Computed values

[r²SCAN on HSE06 geometries] 4H-silicon carbide, Ga on the Si site adjacent to a C vacancy, 4H polytype, charge 0, spin 1/2, on the hexagonal site of Si and the quasi-cubic site of C, about Cs symmetry, nucleus: Si with 4 C at 1.88 to 1.89 Å, 3.03 Å from the atom with the most spin, mean of 2 alike: N↑ − N↓ in the atom's Voronoi cell = 0.018 electrons
[HSE06] GaP (gallium phosphide), Te on the P site adjacent to a Ga vacancy, charge -1, spin 1/2, about Cs symmetry, nucleus: Ga with 4 P at 2.35 to 2.38 Å, 2.35 Å from the atom with the most spin, mean of 2 alike: N↑ − N↓ in the atom's Voronoi cell = 0.009 electrons, l = 0 projected spin population in the atom's PAW sphere = -0.003 electrons, p-orbital spin population in the atom's PAW sphere = -0.002 electrons, d-orbital spin population in the atom's PAW sphere = 0.011 electrons
[r²SCAN on HSE06 geometries] monoclinic zirconia (P2₁/c), Ca on the Zr site adjacent to Si on the Zr site, charge -1, spin 1/2, about C1 symmetry, nucleus: Si with 4 O at 1.62 to 1.69 Å, part of the defect, 3.0 Å from the atom with the most spin (remark: this charge is never the stable one): N↑ − N↓ in the atom's Voronoi cell = -0.004 electrons
[PBEsol on HSE06 geometries] ordered Hf₀.₅Zr₀.₅O₂ (Pc), F on the O site adjacent to W on the Hf site, polar orthorhombic phase, Hf and Zr in alternate (001) planes, charge -1, spin 1, on the O site with 2 Hf and 1 Zr at a mean 2.11 Å, about C1 symmetry, nucleus: F with 1 Zr at 2.29 Å, 1 Hf at 2.30 Å, 1 W at 2.32 Å and 2 O at 2.52 to 2.58 Å, part of the defect, 2.32 Å from the atom with the most spin: N↑ − N↓ in the atom's Voronoi cell = 0.044 electrons
[DD-PBE0 on HSE06 geometries] Si (silicon), Al at a substitutional site adjacent to Au at a substitutional site, charge 0, spin 1, about C3v symmetry, nucleus: Si with 3 Si at 2.34 to 2.36 Å and 1 Au at 2.42 Å, 2.42 Å from the atom with the most spin, mean of 3 alike (remark: the ground state is unsure): N↑ − N↓ in the atom's Voronoi cell = 0.220 electrons
[DD-PBE0 on HSE06 geometries] m-hafnium oxide, Sc on the Hf site adjacent to Y on the Hf site, charge -1, spin 1/2, about C1 symmetry, nucleus: Hf with 7 O at 2.03 to 2.22 Å, 2.22 Å from the atom with the most spin (remark: this charge is never the stable one): N↑ − N↓ in the atom's Voronoi cell = -0.011 electrons
[HSE06] tetragonal HfSiO₄ (hafnium silicate) (I4₁/amd), P on the Si site adjacent to Ti on the Hf site, charge 0, spin 1/2, about C2v symmetry, nucleus: Si with 4 O at 1.63 Å, 3.5 Å from the atom with the most spin, mean of 2 alike: N↑ − N↓ in the atom's Voronoi cell = 0.001 electrons
[PBEsol on HSE06 geometries] GaN (gallium nitride), F on the N site adjacent to Fe on the Ga site, charge +2, spin 5/2, about Cs symmetry, nucleus: Fe with 3 N at 1.91 to 1.92 Å and 1 F at 2.10 Å, part of the defect and with the most spin: N↑ − N↓ in the atom's Voronoi cell = 3.833 electrons
[DD-PBE0 on HSE06 geometries] α-alumina, Mo interstitial defect, charge +1, spin 1/2, about Ci symmetry, nucleus: Mo with 6 O at 2.12 to 2.14 Å and 2 Al at 2.26 Å, part of the defect and with the most spin: N↑ − N↓ in the atom's Voronoi cell = 0.769 electrons
[PBEsol on HSE06 geometries] alpha-quartz silica, B on the Si site adjacent to Zr on the Si site, charge 0, spin 1/2, about C1 symmetry, nucleus: Si with 4 O at 1.61 to 1.63 Å, 3.9 Å from the atom with the most spin: N↑ − N↓ in the atom's Voronoi cell = -0.001 electrons
[r²SCAN on HSE06 geometries] tetragonal ZrSiO₄ (zirconium silicate) (I4₁/amd), F on the O site adjacent to N on the O site, charge -1, spin 1/2, about Cs symmetry, nucleus: F with 1 Si at 1.67 Å and 2 Zr at 2.26 to 2.57 Å, part of the defect, 2.26 Å from the atom with the most spin (remark: this charge is never the stable one): N↑ − N↓ in the atom's Voronoi cell = 0.035 electrons
[HSE06] GaAs (gallium arsenide), Ga-on-As antisite adjacent to an As vacancy, charge 0, spin 1/2, about C1 symmetry, nucleus: Ga with 3 As at 2.50 to 2.63 Å and 1 Ga at 2.80 Å, 5.2 Å from the atom with the most spin: N↑ − N↓ in the atom's Voronoi cell = -0.006 electrons, l = 0 projected spin population in the atom's PAW sphere = -0.004 electrons, p-orbital spin population in the atom's PAW sphere = -0.003 electrons, d-orbital spin population in the atom's PAW sphere = 0.001 electrons
[r²SCAN on HSE06 geometries] beta-silicon nitride, Rh interstitial defect, charge 0, spin 1/2, about C1 symmetry, nucleus: Si with 4 N at 1.73 to 1.75 Å, 3.18 Å from the atom with the most spin: N↑ − N↓ in the atom's Voronoi cell = 0.000 electrons
[DD-PBE0 on HSE06 geometries] rutile tin dioxide, Al on the Sn site adjacent to Zn on the Sn site, charge -2, spin 1/2, about Cs symmetry, nucleus: Sn with 6 O at 2.06 to 2.10 Å, 3.56 Å from the atom with the most spin: N↑ − N↓ in the atom's Voronoi cell = 0.000 electrons
[HSE06] A-lanthanum oxide, Al on the La site adjacent to an O vacancy, charge -2, spin 1, on the O site with 4 La at a mean 2.39 Å, about C1 symmetry, nucleus: La with 6 O at 2.35 to 2.84 Å, 3.83 Å from the atom with the most spin (remark: the ground state is unsure; probably depends on the cell's size): N↑ − N↓ in the atom's Voronoi cell = 0.137 electrons, l = 0 projected spin population in the atom's PAW sphere = 0.002 electrons, p-orbital spin population in the atom's PAW sphere = 0.004 electrons, d-orbital spin population in the atom's PAW sphere = 0.051 electrons, f-orbital spin population in the atom's PAW sphere = 0.007 electrons
[r²SCAN on HSE06 geometries] cubic yttrium oxide (Ia3̄), Hf on the Y site adjacent to Zr on the Y site, charge +1, spin 1/2, on the Y site with 6 O at a mean 2.28 Å and the Y site with 6 O at a mean 2.28 Å, about C1 symmetry, nucleus: Zr with 6 O at 2.11 to 2.26 Å, part of the defect and with the most spin: N↑ − N↓ in the atom's Voronoi cell = 0.295 electrons
[PBEsol on HSE06 geometries] MgO (magnesium oxide), Sc on the Mg site adjacent to Ti on the Mg site, charge 0, spin 3/2, about C2v symmetry, nucleus: Sc with 6 O at 2.12 to 2.22 Å, part of the defect, 2.71 Å from the atom with the most spin: N↑ − N↓ in the atom's Voronoi cell = 0.493 electrons
[DD-PBE0 on HSE06 geometries] zinc-blende InP (F-43m), Pt on In's site, charge +1, spin 1, about Cs symmetry, nucleus: Pt with 4 P at 2.32 to 2.36 Å, part of the defect and with the most spin (remark: the ground state is unsure): N↑ − N↓ in the atom's Voronoi cell = 0.549 electrons
[r²SCAN on HSE06 geometries] cubic diamond (carbon), Rh at a substitutional site, charge 0, spin 1/2, about C3v symmetry, nucleus: C with 4 C at 1.52 to 1.55 Å, 5.44 Å from the atom with the most spin, mean of 3 alike: N↑ − N↓ in the atom's Voronoi cell = 0.009 electrons
[PBEsol on HSE06 geometries] AlN (aluminum nitride), Ir on the Al site, charge -2, spin 1, about C3v symmetry, nucleus: Ir with 4 N at 2.03 to 2.25 Å, part of the defect and with the most spin: N↑ − N↓ in the atom's Voronoi cell = 1.169 electrons
[DD-PBE0 on HSE06 geometries] orthorhombic Si₂N₂O (disilicon dinitride oxide) (Cmc2₁), Mn on the Si site, charge 0, spin 3/2, about C1 symmetry, nucleus: Si with 1 O at 1.62 Å and 3 N at 1.71 to 1.73 Å, 3.03 Å from the atom with the most spin: N↑ − N↓ in the atom's Voronoi cell = 0.008 electrons
[PBEsol on HSE06 geometries] zincblende Si₀.₅Ge₀.₅, Cd on the Si site, an ordered alloy, charge 0, spin 1, about C3v symmetry, nucleus: Si with 4 Ge at 2.38 to 2.41 Å, 2.38 Å from the atom with the most spin, mean of 6 alike (remark: the ground state is unsure; probably depends on the cell's size): N↑ − N↓ in the atom's Voronoi cell = 0.032 electrons